Simulation summary

Calculations on a sheet of Bi2GaSbTe6 (on the lattice of Bi2InSbTe6) with r2SCAN meta-GGA yield a mean electron mass of 0.48 m_e.